- Al2 Ga5 In1 N2 P6 (Cm, no. 8): SOGGA (remark: doubtful: it includes the strain energy of another functional's geometry) energy of mixing ΔE_mix (reference states: Ga3AlNP3 and In3AlNP3, both in space group R3m) 24.35 meV per atom